r2SCAN+rVV10 gives the band of the Si-Ge stretch of GeH3 bonded to Si (mixed with the motion of the slab's own bonds; one mode per cell) at the reacting site after the step GeH4(g) → GeH3* + H* (at two neighbouring top atoms (bare Si and bare Si)) on otherwise H-covered Si(111) (1.2 nm² cell) (remark: the product may have lower forms; less sure, as it couples to atoms that were held) a harmonic frequency of 405 1/cm and a harmonic vibrational frequency upon H-to-D isotopic substitution of 405 1/cm.

r2SCAN+rVV10 predicts that the band of the antisymmetric Mo-Cl stretch of Cl bonded to Mo (the higher in wavenumber of 2 such; one mode per cell) at the reacting site before the step O-MoCl4* + NH3 → O-MoCl3(NH2)* + HCl (earlier: MoCl5 binds at O-H and loses Cl as HCl) on (101)-oriented alpha-cristobalite SiO2 with 4.9 Q3 Si-OH surface sites per nm² (1.6 nm² cell) (remark: such values missed their lab check in r2SCAN+rVV10) has a harmonic frequency of 434 1/cm.